DFT results

rutile TiO2 (P42/mnm), Ni on Ti's site, charge -2, spin 1, about D2h symmetry, nucleus: Ti with 6 O at 1.87 to 2.01 Å, 2.9 Å from the atom with the most spin, mean of 2 alike | r2SCAN on HSE06 geometries (remark: hardly checked against measurements for such a metal; in a test radical the isotropic part was over 25% off the all-electron value) | ⁴⁷Ti isotropic hyperfine coupling constant 0.46 MHz | dipolar hyperfine constant T for ⁴⁷Ti (A∥ = a_iso + 2T) -0.16 MHz